Calculated properties

rMS-RPBEl predicts that Cr9CoIr2 [Immm, no. 71] has a density of states within about 0.4 eV of the Fermi energy of 1.020 states/eV per atom, a spin polarization near EF of 3.35 % and a max. atomic spin moment ms of 1.568 Bohr magnetons.

HSEsol gives Ta4Al3 [P6/mmm, no. 191] a density of states within about 0.4 eV of the Fermi energy of 0.582 states/eV per atom.

r2SCAN predicts that a neutral missing Pt atom (VPt) (site 1 of 4) in Ca2ScPt7P3 [I-4m2, no. 119] (26-atom host supercell) has a density of states within about 0.4 eV of the Fermi energy of 0.330 states/eV per atom.

PBEsol predicts that neutral interstitial Cu (Cu_i) in CoCu3In6 [P3m1, no. 156] (30-atom host supercell) has a density of states within about 0.4 eV of the Fermi energy of 0.329 states/eV per atom.

r2SCAN predicts that Pt-site Ir (IrPt) in fluorite-type platinum dialuminide [Fm-3m, no. 225] (site fraction 1/8) has a density of states within about 0.4 eV of the Fermi energy of 0.386 states/eV per atom.

vdW-DF-cx gives Ir-site Pd (PdIr) (13-fold site) in Ti5MnIr6 [Immm, no. 71] (site fraction 1/12) a density of states within about 0.4 eV of the Fermi energy of 0.756 states/eV per atom, a spin polarization near EF of -12.39 %, a total magnetization of the cell of 4.47 Bohr magnetons and a max. atomic spin moment ms of 2.939 Bohr magnetons.

SOGGA predicts that a neutral Nb-on-Cr antisite in Nb2Cr [I4/mmm] (27-atom cell) has a density of states within about 0.4 eV of the Fermi energy of 1.125 states/eV per atom.

optB88-vdW gives Se-site Cl (ClSe) in TaMo3S6Se2 [P-6m2, no. 187] (site fraction 1/8) a density of states within about 0.4 eV of the Fermi energy of 0.160 states/eV per atom.

HSE06 predicts that RuRh2Co2 [P3m1, no. 156] has a density of states within about 0.4 eV of the Fermi energy of 0.570 states/eV per atom, a spin polarization near EF of -9.86 % and a max. atomic spin moment ms of 2.320 Bohr magnetons.

r2SCAN predicts that a neutral missing Y atom (VY) in Y2Pd6B [Fm-3m, no. 225] (36-atom host supercell) has a density of states within about 0.4 eV of the Fermi energy of 0.379 states/eV per atom.

r²SCAN-L gives Mn3V3Si2 [Pn-3m, no. 224] (remark: doubtful) a density of states within about 0.4 eV of the Fermi energy of 0.999 states/eV per atom, a spin polarization near EF of 4.19 % and a max. atomic spin moment ms of 2.247 Bohr magnetons.

LDA gives a neutral interstitial B atom (B_i) in Sc2ZrGa9 [P4/mmm, no. 123] (48-atom host supercell) a density of states within about 0.4 eV of the Fermi energy of 0.362 states/eV per atom.

PBEsol gives Sc2Co3Al [P63/mmc] a density of states within about 0.4 eV of the Fermi energy of 1.178 states/eV per atom, a VRH shear modulus G of 57.86 GPa, an E_VRH of 153.8 GPa, a single-crystal elastic constant C11 of 262.2 GPa, a single-crystal elastic constant C12 of 90.31 GPa and a single-crystal elastic constant C13 of 100.0 GPa.

HISS gives Sc-site Mo (MoSc) (next to 3 C) in Sc8C3O [R-3m, no. 166] (site fraction 1/16) a density of states within about 0.4 eV of the Fermi energy of 0.425 states/eV per atom.

BEEF-vdW predicts that Ni9Ge2As [P4/mmm, no. 123] has a density of states within about 0.4 eV of the Fermi energy of 0.646 states/eV per atom.

HSE06 predicts that Mn-site W (WMn) in MnGa4 [R-3m, no. 166] (site fraction 1/6) has a density of states within about 0.4 eV of the Fermi energy of 0.184 states/eV per atom, a spin polarization near EF of 3.21 %, a total magnetization of the cell of 1.468 Bohr magnetons and a max. atomic spin moment ms of 2.687 Bohr magnetons.